We ran r2SCAN+SOC on orthorhombic YAsSe [Pnma] (remark: The undoped crystal's own electrons and holes change the coefficient by 10 μV/K or more up to 10¹⁹ per cm³ at 300 K, up to 10²⁰ at 600 K and up to 10²⁰ at 900 K, and the second set's often at heavier doping and lower temperature too. Those values, of which some even have their sign reversed, hang on the gap, and on giving electrons and holes the same relaxation time. r2SCAN usually makes a gap too narrow. HSE06 gives these bands a gap of 0.10 eV) and found that its undoped conductivity σ along lattice vector c divided by scattering time τ at 300 K is 1.1 ×10¹⁸ per Ω m s, its undoped conductivity σ along lattice vector c divided by scattering time τ at 600 K is 5.0 ×10¹⁸ per Ω m s and its undoped conductivity σ along lattice vector c divided by scattering time τ at 900 K is 10 ×10¹⁸ per Ω m s.
When orthorhombic K2P2S6 [Immm] is calculated with r2SCAN+SOC, the ratio of electrical conductivity to relaxation time at 900 K without doping is 9.6e-05 ×10¹⁸ per Ω m s.
We ran r2SCAN+SOC on monoclinic AgCuGeSe3 [Cc] (remark: The undoped crystal's own electrons and holes change the coefficient by 10 μV/K or more up to 10¹⁹ per cm³ at 300 K, up to 10²⁰ at 600 K and up to 10²⁰ at 900 K, and the second set's often at heavier doping and lower temperature too. Those values, of which some even have their sign reversed, hang on the gap, and on giving electrons and holes the same relaxation time. r2SCAN usually makes a gap too narrow. HSE06 gives these bands a gap of 0.41 eV) and found that its intrinsic σ/τ along the most conductive axis at 300 K is 0.69 ×10¹⁸ per Ω m s, its intrinsic σ/τ along the most conductive axis at 600 K is 2.6 ×10¹⁸ per Ω m s, its intrinsic σ/τ along the most conductive axis at 900 K is 5.9 ×10¹⁸ per Ω m s, its undoped electrical conductivity normalised by relaxation time τ (second principal axis, 300 K) is 0.30 ×10¹⁸ per Ω m s, its undoped electrical conductivity normalised by relaxation time τ (second principal axis, 600 K) is 1.3 ×10¹⁸ per Ω m s and its undoped electrical conductivity normalised by relaxation time τ (second principal axis, 900 K) is 2.8 ×10¹⁸ per Ω m s.
When tetragonal Cd2GeSiAs4 [I-4] is calculated with r2SCAN+SOC (remark: The undoped crystal's own electrons and holes change the coefficient by 10 μV/K or more up to 10¹⁸ per cm³ at 900 K, and the second set's often at heavier doping and lower temperature too. Those values hang on the gap, and on giving electrons and holes the same relaxation time. r2SCAN usually makes a gap too narrow. HSE06 gives these bands a gap of 1.01 eV), the intrinsic electrical conductivity in the a direction divided by the relaxation time at 600 K is 0.0054 ×10¹⁸ per Ω m s, the intrinsic electrical conductivity in the a direction divided by the relaxation time at 900 K is 0.083 ×10¹⁸ per Ω m s, the undoped conductivity σ along lattice vector c divided by scattering time τ at 600 K is 0.0065 ×10¹⁸ per Ω m s and the undoped conductivity σ along lattice vector c divided by scattering time τ at 900 K is 0.093 ×10¹⁸ per Ω m s.
We ran HSE06+SOC on tetragonal AgCuAl2Te4 [I-42m] and found that its intrinsic electrical conductivity in the a direction divided by the relaxation time at 900 K is 0.0014 ×10¹⁸ per Ω m s and its undoped conductivity σ along lattice vector c divided by scattering time τ at 900 K is 0.0010 ×10¹⁸ per Ω m s.
We ran HSE06+SOC on CdAs2 [I4122] and found that its ratio of electrical conductivity to relaxation time at 600 K without doping is 0.00060 ×10¹⁸ per Ω m s and its ratio of electrical conductivity to relaxation time at 900 K without doping is 0.026 ×10¹⁸ per Ω m s.
We ran r2SCAN+SOC on Hg3BeS4 [I-42m] (remark: The undoped crystal's own electrons and holes change the coefficient by 10 μV/K or more up to 10¹⁸ per cm³ at 900 K, and the second set's often at heavier doping and lower temperature too. Those values hang on the gap, and on giving electrons and holes the same relaxation time. r2SCAN usually makes a gap too narrow. HSE06 gives these bands a gap of 1.38 eV) and found that its intrinsic electrical conductivity in the a direction divided by the relaxation time at 600 K is 0.0027 ×10¹⁸ per Ω m s, its intrinsic electrical conductivity in the a direction divided by the relaxation time at 900 K is 0.066 ×10¹⁸ per Ω m s, its undoped conductivity σ along lattice vector c divided by scattering time τ at 600 K is 0.0024 ×10¹⁸ per Ω m s and its undoped conductivity σ along lattice vector c divided by scattering time τ at 900 K is 0.059 ×10¹⁸ per Ω m s.
We ran HSE06+SOC on triclinic AgP15 [P-1] and found that its ratio of electrical conductivity to relaxation time at 900 K without doping is 0.00033 ×10¹⁸ per Ω m s.
We ran HSE06+SOC on InS [I4/mmm] and found that its intrinsic electrical conductivity in the a direction divided by the relaxation time at 300 K is 1.4e-05 ×10¹⁸ per Ω m s, its intrinsic electrical conductivity in the a direction divided by the relaxation time at 600 K is 0.017 ×10¹⁸ per Ω m s, its intrinsic electrical conductivity in the a direction divided by the relaxation time at 900 K is 0.25 ×10¹⁸ per Ω m s, its undoped conductivity σ along lattice vector c divided by scattering time τ at 300 K is 2.1e-05 ×10¹⁸ per Ω m s, its undoped conductivity σ along lattice vector c divided by scattering time τ at 600 K is 0.026 ×10¹⁸ per Ω m s and its undoped conductivity σ along lattice vector c divided by scattering time τ at 900 K is 0.36 ×10¹⁸ per Ω m s.
When hexagonal PrAgPb [P6_3mc] is calculated with DFT-HSE06, the ratio of electrical conductivity to relaxation time at 300 K without doping is 56 ×10¹⁸ per Ω m s, the ratio of electrical conductivity to relaxation time at 600 K without doping is 56 ×10¹⁸ per Ω m s and the ratio of electrical conductivity to relaxation time at 900 K without doping is 58 ×10¹⁸ per Ω m s.
When monoclinic CuTe2Br [P2_1/c] is calculated with r2SCAN+SOC (remark: The undoped crystal's own electrons and holes change the coefficient by 10 μV/K or more up to 10¹⁸ per cm³ at 600 K and up to 10²⁰ at 900 K, and the second set's often at heavier doping and lower temperature too. Those values, of which some even have their sign reversed, hang on the gap, and on giving electrons and holes the same relaxation time. r2SCAN usually makes a gap too narrow. HSE06 gives these bands a gap of 1.25 eV), the intrinsic σ/τ along the most conductive axis at 600 K is 0.014 ×10¹⁸ per Ω m s, the intrinsic σ/τ along the most conductive axis at 900 K is 0.23 ×10¹⁸ per Ω m s, the undoped electrical conductivity normalised by relaxation time τ (second principal axis, 600 K) is 0.014 ×10¹⁸ per Ω m s, the undoped electrical conductivity normalised by relaxation time τ (second principal axis, 900 K) is 0.22 ×10¹⁸ per Ω m s, the smallest principal value of intrinsic σ/τ at 600 K is 0.0064 ×10¹⁸ per Ω m s and the smallest principal value of intrinsic σ/τ at 900 K is 0.094 ×10¹⁸ per Ω m s.
When tetragonal Cd3BeTe4 [I-42m] is calculated with r2SCAN+SOC, the intrinsic electrical conductivity in the a direction divided by the relaxation time at 900 K is 0.00047 ×10¹⁸ per Ω m s and the undoped conductivity σ along lattice vector c divided by scattering time τ at 900 K is 0.00043 ×10¹⁸ per Ω m s.